Task: estimate the RPBE//rev-vdW-DF2 result for the reaction AlH3(N(CH3)3)(g) + RuO4(g) → RuAl(s) + 1/6 N(CH3)3(g) + 5/6 CH3NCH2(g) + 5/6 CO(g) + 19/6 H2O(g) (remark: this method missed its lab check, putting depositions too far uphill).
Answer: ΔE_elec of reaction -5.06 eV, Gibbs free energy of reaction at 200 °C and 1 bar partial pressure of each gas -7.18 eV, Gibbs free energy of reaction at 300 °C and 1 bar partial pressure of each gas -7.64 eV and Gibbs free energy of reaction at 400 °C and 1 bar partial pressure of each gas -8.10 eV

Q: What does r2SCAN give for P6_3mc GaN with a substitutional Si_N concentration of 9.2×10²⁰ cm⁻³ (2.08% of N sites) (periodic array of neutral dopants, at the undoped r2SCAN lattice, no spin-orbit coupling) (remark: not checked against measurements)?
A: The host-core-aligned shift of the conduction band minimum (CBM) with doping is 0.102 eV, the fraction of spectral weight preserved at the conduction band edge is 94 %, the projection of the CBM state onto Si is 0.8 % and the conduction-band-edge spin splitting ΔE_c (minority − majority) is 0.013 eV.

Q: What does PBEsol ΔSCF on r2SCAN+rVV10 geometries give for a C atom (bonded to 3 H and N; one of 2 alike) of intact adsorbed SiMe3(NMe2) on bare MgO(100) (coverage 0.71 per nm²) (remark: not checked against measurements)?
A: The C 1s binding energy shift vs. C bound to 3 H and N in gas-phase DMATMS is -0.62 eV.

Q: What does r2SCAN give for Cu (Fm-3m) (in biaxial tension in (100), equal strains in the plane, free along its normal)?
A: The strain energy at 0.8% biaxial strain is 0.6 meV per atom, the strain energy at 2% biaxial strain is 3.4 meV per atom, the strain energy at 4% biaxial strain is 11.5 meV per atom, the strain energy at 5% biaxial strain is 16.2 meV per atom, the strain energy at 6% biaxial strain is 20.9 meV per atom and the strain energy at 8% biaxial strain is 29.2 meV per atom.

Q: What does r2SCAN+rVV10 give for a surface Al atom (bonded to 6 Ni and 2 Al, and to C and Al of the adsorbate; 0.3 Å above the adsorbate-free surface's top heavy atom) beside intact adsorbed AlMe3 on clean NiAl(110) slab (coverage 1.08 per nm²)?
A: The smallest bonded Al–Ni distance is 2.49 Å, the largest bond length d(Al–Ni) is 2.74 Å, the minimum Al–Al bond length is 2.88 Å, the largest bond length d(Al–Al) is 2.89 Å, the d(Al–C_ads) is 2.18 Å and the distance from Al to the bonded Al atom of the adsorbate is 2.70 Å.

Q: What does RPBE//rev-vdW-DF2 give for Si-terminated NiSi₂(111) with an adlayer of C atoms (1.15 nm² cell) (remark: not checked against measurements)?
A: The mean reaction energy per adsorbate for forming the adlayer from CH₄(g) and H₂(g), at 0.9 nm⁻² is 3.34 eV.

Q: What does RPBE ΔSCF on r2SCAN+rVV10 geometries give for a Cl atom (bonded to Si) of intact adsorbed Si(nPr)Cl3 on clean Mo(110) surface (coverage 0.89 per nm²) (remark: its lab check passed, but had no case like this; at best metastable, as a reacted form is lower; the hole is probably overscreened in this small cell; a charge-transfer final state, so the main line may lie higher)?
A: The E_B(Cl 2p3/2) (E_F = 0, calibrated to one experimental line) is 200.71 eV.

Task: estimate the DD-PBE0 on HSE06 geometries result for an Al–As defect pair (AlSi–AsSi) in alpha-quartz SiO₂ (charge +1, spin 1/2, about C1 symmetry, nucleus: Si with 4 O at 1.59 to 1.68 Å, 1.68 Å from the atom with the most spin) (remark: HSE06, which gave the structure, may spread the hole too far; the isotropic part lacks core polarization).
Answer: ²⁹Si a_iso 33.2 MHz and b(²⁹Si) (A∥ = a + 2b) -0.83 MHz

Q: What does PBE0-D3(BJ)//ωB97X-D3(BJ) give for the gas-phase dissociative electron attachment e⁻ + AlMe3(NHMe2) → AlMe2(NHMe2)⁻ + CH3 (remark: not checked against measurements)?
A: The E_th (thermochemical, 0 K) is 3.39 eV.

Task: estimate the RPBE//rev-vdW-DF2 result for the elementary step Ti(NH)Cl₂* → Ti(NH)Cl* + Cl* at the N/Ti-terminated (100) surface of TiN.
Answer: forward activation barrier from the adsorbed reactant 1.19 eV

Q: What does B3LYP-D4/C-PCM give for the first transition state in the aqueous cleavage of the Sb-O bond of Sb(OH)2-OSb(OH)2 (a cluster model of the native oxide of a III-V compound of Sb) by acid hydrolysis with H3O⁺ (3 further explicit waters, etchant at 1 mol/L, associative path; at this point: Sb-O forms)?
A: The Sb(central)–O(leaving) bond length is 2.007 Å, the absolute value of the imaginary frequency is 102 1/cm, the Sb-O distance (forming bond) is 3.267 Å and the bond angle between the attacking and departing groups is 86 deg.

Q: What does rev-vdW-DF2 with HSE06 band edges give for P on Zn's site in wurtzite ZnO (P63mc) (with the pure elements as reservoirs) (remark: an unsure finite-size correction; not checked against measurements)?
A: The energy of defect formation with the Fermi level at the gap centre is -2.15 eV and the energetically most favorable charge state, Fermi level halfway between VBM and CBM is 3 e.

Q: What does r2SCAN give for a Ga atom (bonded to 5 O; 2.51 Å from the defect) at an O vacancy holding two H (charge +2; as one H on metal and a hydroxyl; the missing O was bonded to 2 In and 1 Zn; nearest metals In at 2.0 Å, In at 2.3 Å, Zn at 2.7 Å, Ga at 3.4 Å and Ga at 3.6 Å) in amorphous InGaZnO₄ (remark: not checked against measurements; a learned potential made the glass; the structure isn't a minimum in HSE06; without the cell's charged background, about 0.2 eV higher per unit of positive charge; with the core hole its sign may differ)?
A: The initial-state Ga 1s binding energy relative to the average for gallium in the defect-free film is 0.07 eV and the initial-state Ga 1s core-level binding energy shift relative to the same atom in the defect-free structure is 0.33 eV.

Q: What does r2SCAN+rVV10 give for t-HfO₂:Ca (P42/nmc) with 3.12% Ca on the cation sublattice and 1.56% charge-compensating V_O on the O sublattice (clamped to the polar phase's (111) plane at +3% biaxial strain, in its own lowest orientation, one quasi-random Hf31CaO63 cell) (remark: the tetragonal cell is distorted, and is tetragonal only on average)?
A: The mass density ρ is 10.086 g/cc and the ω_eff of the polar phonons is 269 1/cm.

Task: estimate the r2SCAN+rVV10//rev-vdW-DF2 result for SiCl bound to the Si-terminated (210) face of HfSi (unit cell with b < c < a) (remark: the same calculation in rev-vdW-DF2 missed its lab check; some starts fell apart, so it may be short-lived).
Answer: formation energy w.r.t. SiH₄(g) + HCl(g) + H₂(g) -1.24 eV

Q: What does transition-state theory on HSE06-D3(BJ)//r2SCAN+rVV10 give for the reaction Si2H6(g) → Si2H5* + H* (dissociative adsorption) at two neighbouring rebonded atoms at a step's foot (bare Ge and bare Ge) on Si(001)-(2×1):H surface with SB steps of the rebonded type, bare only at the reaction site (4.73 nm² cell) (remark: r2SCAN+rVV10 missed its lab check on barriers)?
A: The log10 of the surface reaction rate constant in s⁻¹, starting from the adsorbed state, at 1000 °C is 11.5.